Simulation summary

hydroxylated monoclinic HfO2(-111), with 2.3 terminal OH and 2.3 bridging OH per nm², tetrakis(dimethylamido)hafnium adsorbed on a full inhibitor layer of aniline (bound by aniline + OH* → C6H6N* + H2O; 4.6 per nm²), 1.31 nm² cell by HSE06-D3(BJ)//r²SCAN+rVV10 (remark: not checked against measurements) => molecular adsorption energy (negative if bound) -0.70 eV